First-principles data

## amorphous In2O3, O atom (bonded to 3 In; 3.16 Å from the defect) at an O vacancy holding two H (charge +2; as one H on metal and a hydroxyl; the missing O was bonded to 4 In; nearest metals In at 2.0 Å, In at 2.1 Å, In at 2.7 Å, In at 2.8 Å and In at 3.8 Å)
r²SCAN results
remark: such values missed their lab check; a learned potential made the glass
¹⁷O C_Q: 5.82 MHz
electric field gradient asymmetry parameter: 0.14

## gaseous SeH(NH2), name: amidohydridoselenium
ωB97X-D3(BJ) results
Se(center)–H(ligand) distance: 1.476 angstrom
r(Se-N): 1.840 angstrom
H–Se–N valence angle: 101 degrees